Computed values

| compound | symmetry | case | theory | remark | E_f [eV] |
|---|---|---|---|---|---|
| Sr2Cu4GeP3 | P-4m2 | neutral Ge interstitial, 40-atom cell, from the pure elements | r2SCAN+SOC | doubtful: it includes the strain energy of another functional's geometry | 3.47 |
| TaNi7 | No. 187 | neutral nickel monovacancy (VNi) (site 3 of 3), 24-atom cell, Ta-rich | r²SCAN | - | 1.51 |
| Sn4Ge3Si9 | No. 6 | neutral germanium monovacancy (VGe) (next to 2 Ge, 1 Si and 1 Sn), 32-atom cell, from the pure elements | HSE | doubtful: it includes the strain energy of another functional's geometry | 2.28 |
| Ta2VMoC2 | No. 156 | neutral native molybdenum interstitial (Mo(i)), 24-atom cell, from the pure elements | r²SCAN | doubtful | 5.88 |
| YAlN2 | No. 115 | neutral yttrium on the aluminum site (YAl), 32-atom cell, from the pure elements | r²SCAN | - | -0.79 |
| GeSi7 | No. 12 | neutral silicon monovacancy (VSi) (site 1 of 7), 48-atom cell, Ge-rich | r²SCAN | doubtful: it includes the strain energy of another functional's geometry | 4.06 |
| MgGa6Al | P4/mmm | neutral Mg vacancy, 32-atom cell, from the pure elements | GGA-PBEsol | - | 0.68 |
| BiGaSnTe | R3m | neutral Ga-on-Bi antisite, 28-atom cell, from the pure elements | r2SCAN+D3(BJ) | - | 0.64 |
| Ge2Si | No. 25 | neutral silicon on the germanium site (SiGe) (site 8 of 8), 48-atom cell, Si-rich | BEEF-vdW | doubtful: it includes the strain energy of another functional's geometry | 0.03 |
| Ba4SSe3 | No. 166 | neutral selenium on the sulfur site (SeS), 32-atom cell, from the pure elements | LDA | doubtful: it includes the strain energy of another functional's geometry | 0.23 |
| MgAu8Ga2 | No. 2 | neutral gallium monovacancy (VGa), 33-atom cell, from the pure elements | r2SCAN+SOC | doubtful: it includes the strain energy of another functional's geometry | 0.55 |
| Y3AgGa12 | No. 123 | neutral silver on the yttrium site (AgY) (site 1 of 2), 32-atom cell, from the pure elements | PET-MAD-S 1.6 (machine-learned potential) | - | 3.13 |